formula & symmetry & system & functional & median mean free path of heat carriers [nm] & median v$_g$ (heat carriers) [km s⁻¹] & thermal-conductivity-weighted median phonon lifetime [ps] \\
\hline
hexagonal YN & #194 & temperature: 300 K & r2SCAN meta-GGA & 130 & 3.8 & 30 \\
cubic SrY$_2$O$_4$ & #227 & temperature: 300 K & r2SCAN meta-GGA & 110 & 3.0 & 30 \\
monoclinic Na$_2$MgGeO$_4$ & #7 & temperature: 600 K & r2SCAN meta-GGA & 24 & 3.2 & 5.9 \\
monoclinic InSeS & #14 & temperature: 600 K & r2SCAN+rVV10 & 15 & 1.7 & 7.8 \\
cubic PbPo & #225 & temperature: 300 K & r2SCAN+rVV10 & 5.5 & 1.6 & 3.1 \\
trigonal K$_2$Mg$_2$Si$_2$O$_7$ & #162 & temperature: 600 K & r2SCAN meta-GGA & 6.7 & 4.1 & 1.7 \\
orthorhombic BaCaCdSb$_2$ & #36 & temperature: 300 K & r2SCAN+rVV10 & 24 & 1.7 & 12 \\
CrSiF6 & P-1 & at 600 K & r2SCAN+U & 3.7 & 3.0 & 1.2 \\
orthorhombic BaAlH$_5$ & #33 & temperature: 300 K & r2SCAN meta-GGA & 27 & 2.3 & 12 \\
CuMoO$_4$-III & - & temperature: 600 K & r2SCAN meta-GGA & 9.0 & 3.0 & 2.8 \\
monoclinic BiIn$_2$GaS$_6$ & #11 & temperature: 300 K & r2SCAN+rVV10 & 27 & 1.7 & 15 \\
rhombohedral Ag$_4$GeP$_{10}$ & #160 & temperature: 600 K & r2SCAN meta-GGA & 22 & 2.4 & 6.0 \\
orthorhombic MgMn$_2$V$_2$O$_8$ & #38 & temperature: 600 K & r2SCAN+U & 5.2 & 2.9 & 1.8 \\
tetragonal MgInGaSe$_4$ & #82 & temperature: 300 K & r2SCAN+rVV10 & 80 & 1.9 & 36 \\
monoclinic VSF$_3$ & #14 & temperature: 300 K & r2SCAN+U & 9.4 & 2.3 & 4.1 \\
hexagonal Ti$_2$ZnN & #194 & temperature: 600 K & r2SCAN meta-GGA & 9.1 & 3.7 & 2.4 \\
hexagonal Y$_3$AlVS$_7$ & #173 & temperature: 300 K & r2SCAN meta-GGA & 38 & 2.8 & 9.9 \\
Cd2ZnSe3 & Imm2 & at 300 K & r2SCAN+rVV10 & 130 & 1.9 & 60 \\
tetragonal TbBi$_2$O$_4$Cl & #123 & temperature: 300 K & r2SCAN meta-GGA & 28 & 2.2 & 14 \\
NaGeO(AsO4) & C2/c & at 300 K & r2SCAN meta-GGA & 25 & 3.5 & 5.8 \\
orthorhombic NaGe$_2$N$_3$ & #36 & temperature: 300 K & r2SCAN meta-GGA & 170 & 3.8 & 40 \\
orthorhombic ordered Ba$_{0.75}$Ca$_{0.25}$S & #65 & temperature: 300 K & r2SCAN+rVV10 & 74 & 2.2 & 25 \\
orthorhombic GaNbO$_4$ & #30 & temperature: 600 K & r2SCAN meta-GGA & 6.7 & 3.3 & 1.8 \\
tetragonal SrGaAlTe$_4$ & #125 & temperature: 600 K & r2SCAN+rVV10 & 19 & 1.8 & 8.7 \\